r²SCAN+rVV10 gives a Pca2_1 HfO2 (001) slab in vacuum (2 cation layers) (2 H2O added per 26 Å² cell on each of the two surfaces, polar c axis, (+) and (−) faces those of the as-cut slab) (remark: not checked against measurements; the film left that phase as it relaxed, and what it became depends on the search) a ⟨d_bond⟩ in cation layer 1 from the P+ face of 2.120 Å and a ⟨d_bond⟩ in cation layer 2 from the P+ face of 2.120 Å.
DFT-PBEsol gives wurtzite AlN with Gd on 33.3% of the cation sites (stress-free, one quasi-random Al32Gd16N48 cell) a piezoelectrically stiffened longitudinal sound velocity along the c axis of 6.72 km s⁻¹.
transition-state theory on r²SCAN+rVV10 gives one H2O molecule in reduced-density amorphous SiO2 (at one supercell's bottleneck, with a closest H–O contact of 2.51 Å and its centre 3.04 Å from the nearest atom of the empty host) (remark: not checked against measurements; the glass is a bond-switching model; one of the path's saddles is unconfirmed, so the barrier may be too low; a lower path may be missing; uncertain by an order of magnitude or more; a real film may be far more permeable) a base-10 logarithm of the gas permeability of that cell in mol/(m·s·Pa) at 200 °C in the dilute limit of -11.3, a base-10 logarithm of the gas permeability of that cell in mol/(m·s·Pa) at 400 °C in the dilute limit of -11.9 and a base-10 logarithm of the gas permeability of that cell in mol/(m·s·Pa) at 900 °C in the dilute limit of -12.3.
DFT-PBEsol gives a (111) superlattice of perovskite SrTiO3 and BaTiO3 (2 and 2 cation planes in turn, stress-free, space group Cm, pseudocubic axes a ≤ b ≤ c, single domain at 0 K and fixed strain) (remark: the same calculation in r2SCAN+rVV10 missed its lab check; the cell is polar, so this may be a frozen ferroelectric's response; omits the quantum motion that keeps real SrTiO3 non-polar) a smallest eigenvalue of the static dielectric tensor of 62.7, a middle eigenvalue of the static dielectric tensor of 122 and a largest eigenvalue of the static dielectric tensor of 153.